When one F atom replacing one O atom in amorphous In-Ga-Zn oxide (In:Ga:Zn atomic ratio 5:1:6) (3-fold O site, pre-defect bonds to In of 2.14/2.20/2.21 Å) is calculated with DD-PBE0 (remark: a learned potential made the glass; not checked against measurements; one site in one model), the energy change on filling the oxygen vacancy from ½F2 (charge 0 before and +1 after, Fermi level at the conduction band edge, negative if favourable) is -4.02 eV and the energy change on filling the oxygen vacancy from ½F2 (charge +2 before and +1 after, Fermi level at the conduction band edge, negative if favourable) is -4.31 eV. We ran r²SCAN+rVV10 on wurtzite Al0.67Sc0.33N with Mg on 12.5% of the cation sites and compensating vacancies on 4.17% of the N sites (stress-free, one quasi-random Al26Sc16Mg6N46 cell, uniform polarization reversal through the layered hexagonal structure) and found that its spontaneous polarisation along c, taken as half the switched charge is 80.8 μC cm⁻², its average relative displacement of anions and cations on polarization reversal is 0.804 angstrom and its mean effective charge of an anion over its switching displacement is -3.08 e.